First-principles data

One Ar atom in SiO2 (amorphous) (at one supercell's bottleneck, ringed by 7 Si and 7 O atoms and centred 2.08 Å from the nearest atom of the empty host, with a closest Ar–O contact of 2.70 Å) was studied in PBE0-D3(BJ) on r2SCAN+rVV10 geometries (remark: not checked against measurements; a learned potential made the glass), where its permeation activation energy E_P (maximum along the most favorable pathway through the glass, measured from the free gas) equals 1.08 eV and its E_TS − E_min for diffusion (TS: highest point of the easiest path through the glass, min: lowest-energy site) equals 1.29 eV. Within r2SCAN on r2SCAN+rVV10 geometries, one H2 molecule in Si30B8O72 glass (a borosilicate with cation ratio B:Si = 4:15) (at the migration bottleneck of one glass model, inside a ring with 6 Si, 2 B and 8 O members, centred 2.05 Å from the nearest atom before gas insertion, tightest contact 2.11 Å from guest H to host O) (remark: not checked against measurements; the glass is a bond-switching model) is found to have a permeation activation energy E_P (maximum along the most favorable pathway through the glass, measured from the free gas) of 0.49 eV and an E_TS − E_min for diffusion (TS: highest point of the easiest path through the glass, min: lowest-energy site) of 0.53 eV.